## gaseous Al(SiH3)Cl, name: chloro(silyl)aluminium
ωB97M-V//ωB97X-D3(BJ) results
proportion of the additional electron's orbital in the relaxed negative ion not described by the free atoms' occupied shells: 6 %
r<sub>rms</sub> of the extra electron's orbital in the relaxed anion: 2.3 Å